Mg4Au2Zn in R-3m, neutral Mg vacancy (13-fold site), 28-atom cell | HSE06 hybrid DFT | mean density of states in a window of roughly ±0.4 eV centred on EF 0.298 states/eV per atom
Sr3Al11 in Immm, neutral Al vacancy (6-fold site), 42-atom cell | DFT (PBEsol) | mean density of states in a window of roughly ±0.4 eV centred on EF 0.397 states/eV per atom
orthorhombic CuGe₂P₃ in No. 44, (100) slab, 7.6 Å film | r2SCAN meta-GGA | IP 5.1 eV
monoclinic Zn₃AuCa in No. 15, Cd_Au, 1 in 6 | DFT (PBEsol) | mean density of states in a window of roughly ±0.4 eV centred on EF 0.440 states/eV per atom
Sr2UCu2S5 in C2/m, (010) surface, 3.9 Å film | DFT (PBEsol) | surface formation energy 0.7 J m-2
Ti2Al in Pnma, (010) surface, 9.0 Å film | r2SCAN meta-GGA | surface formation energy 2.1 J m-2
tetragonal AgScLa₂ in No. 99 | r2SCAN meta-GGA | cell parameter a 3.591 Å | c-axis lattice parameter 8.906 Å | density 6.226 g/cm³ | mean nearest-neighbour distance 3.178 Å | minimum distance between any two atoms 2.898 Å
monoclinic MnInF₃ in No. 12, (100) slab, 16.2 Å film | HISS (remark: not the ground state) | largest single-site spin moment (m_max) 4.417 Bohr magnetons